First-principles data

Task: estimate the VASP (PBE) result for NV⁻ in 3C-SiC with back Sn+Sn at (−2, +1.5, −2)% strain.
Answer: zero-field splitting D 1453 MHz, contact coupling a of ¹³C at C1 65.4 MHz and dipolar coupling b of ¹³C at C1 21.5 MHz